Computed values

the reaction MoH2(EtCp)2* → MoH2(cyclo[C(CH2CH2)CHCHCHCH])(EtCp)* + H* on Mo(110) precovered with 9.1 CO per nm², 1.75 nm² cell by optB88-vdW//rev-vdW-DF2 (remark: the same calculation in rev-vdW-DF2 missed its lab check on clean surfaces' barriers; the barrier may be far too high, as the path may not begin at the reactant's lowest pose) → TS energy vs. gas-phase reactant -0.34 eV, change in apparent activation energy relative to the clean surface, both measured from the gas phase 3.46 eV
loss of one O atom from adsorbed RuOF₄ to the Ru(0001) surface, leaving RuF₄* and O*, at a C₂H₅ precoverage of 4.9 per nm², lateral cell area: 1.02 nm² by rev-vdW-DF2 (remark: this method missed its lab check on clean surfaces' barriers; the layer has a lower arrangement that the search missed; the saddle has no imaginary mode on a rigid slab; the search may have missed a lower arrangement of the layer; any barrier to entering the layer is left out) → TS energy vs. gas-phase reactant -4.48 eV
reaction Ir(CH2CHCHCH2)(Cp)* → Ir(cyclo[CCHCHCHCH])(CH2CHCHCH2)* + H* on Ir(111) precovered with 1.9 (Cp) per nm², lateral cell area: 1.61 nm² by rev-vdW-DF2 (remark: this method missed its lab check on clean surfaces' barriers; the layer has a lower arrangement that the search missed; any barrier to entering the layer is left out) → TS energy vs. gas-phase reactant -0.56 eV